DFT results

formula, symmetry, case, method, remark, result
C2 Si1 Ta1, P3m1, -, optB86b-vdW, -, density of states within about 0.4 eV of the Fermi level 0.293 states/eV per atom
Bi3 Ga2 In1, P3m1, "neutral In monovacancy (V(In)), 24-atom supercell, referenced to the pure elements", PBE, doubtful, defect formation energy 1.1 eV
Hf1 Se2 Te2 Zr1, Pm, "sheet, 2-layer stack", PBE+D3(BJ), -, cleavage energy 0.5 J/m²
Sn2PtS3Se3, -, "neutral S-on-Sn antisite (next to 3 S and 3 Se) in a sheet, 27-atom cell, from the pure elements", MACE-MPA-0 (machine-learned potential), -, defect formation energy 2.5 eV
Ge3 Si2 Sn1, P3m1, "neutral Sn monovacancy (V(Sn)), 24-atom supercell, referenced to the pure elements", WC, doubtful: it includes the strain energy of another functional's geometry, defect formation energy 2.0 eV
Zr2InC MAX phase, P6_3/mmc, "substitutional Sn on the In site (Sn(In)), 1 out of 8", PBEsol, -, density of states within about 0.4 eV of the Fermi level 0.314 states/eV per atom
ordered Hf0.5Zr0.5N, I4_1/amd, -, PBEsol, -, lattice constant a 4.526 Å; lattice constant c 9.047 Å; density 10.67 g/cm³; mean distance to the nearest neighbour 2.237 Å; shortest distance between two atoms 2.229 Å
Ge1 Si5, Cm, -, PBEsol, -, calculated widest gap near the Fermi level 0.299 eV; calculated gap between filled and empty levels 0.299 eV
1T-Nb2CS2, P-3m1, -, PBE+D3(BJ), -, density of states within about 0.2 eV of the Fermi level 0.262 states/eV per atom
Ti2Nb2C3N, I4/mmm, -, MS2, -, calculated band gap 0.0 eV
PdAu, R-3m, "(11-20) surface, 10.1 Å film", PBEsol, doubtful, density of states within about 0.2 eV of the Fermi level 0.833 states/eV per atom
Al1 In1 S3, R32, "substitutional Sn on the In site (Sn(In)), 1 out of 6", PBE, -, substitution energy 0.9 eV